Simulation summary

Within r²SCAN, neutral antisite Si on the Au sublattice in SrAuSi (space group P6_3/mmc) (calculated in a cell of 24 atoms) is found to have an avg. 1NN radial relaxation around the defect (+ outward, − inward) of -0.072 angstrom and a largest displacement of a host atom of 0.072 angstrom. Neutral antisite Au on the Ag sublattice (next to 3 Ag, 6 Au and 3 In) in Au5Ag4In3 (space group Cm) (calculated in a cell of 36 atoms) was studied in r²SCAN, where its avg. 1NN radial relaxation around the defect (+ outward, − inward) equals 0.006 angstrom and its largest displacement of a host atom equals 0.075 angstrom. Within r²SCAN, a neutral Cu-on-Ni antisite in NiCuIn3 (space group P3m1) (30-atom cell) is found to have an avg. 1NN radial relaxation around the defect (+ outward, − inward) of 0.017 angstrom and a largest displacement of a host atom of 0.059 angstrom. Within r²SCAN, a neutral vacancy on the Zn sublattice in RuAuZn2 (space group P4/mmm) (calculated in a cell of 32 atoms) is found to have an avg. 1NN radial relaxation around the defect (+ outward, − inward) of -0.033 angstrom and a largest displacement of a host atom of 0.134 angstrom. Within r²SCAN, neutral antisite Co on the Sc sublattice in Sc2CoAl3 (space group P6_3/mmc) (calculated in a cell of 36 atoms) is found to have an avg. 1NN radial relaxation around the defect (+ outward, − inward) of -0.044 angstrom and a largest displacement of a host atom of 0.133 angstrom. Within GGA-PBEsol, a neutral vacancy on the Co sublattice in Ba2UCoS6 (space group Fm-3m) (calculated in a cell of 40 atoms) is found to have an avg. 1NN radial relaxation around the defect (+ outward, − inward) of 0.077 angstrom and a largest displacement of a host atom of 0.077 angstrom. A neutral vacancy on the Br sublattice (site 1 of 2) in FrNbOBr4 (space group C2) (calculated in a cell of 35 atoms) was studied in r²SCAN, where its avg. 1NN radial relaxation around the defect (+ outward, − inward) equals 0.238 angstrom and its largest displacement of a host atom equals 0.434 angstrom. Within r²SCAN, a neutral vacancy on the Ti sublattice (site 2 of 2) in NbWTi2O8 (space group Cmm2) (calculated in a cell of 24 atoms) is found to have an avg. 1NN radial relaxation around the defect (+ outward, − inward) of 0.102 angstrom and a largest displacement of a host atom of 0.199 angstrom.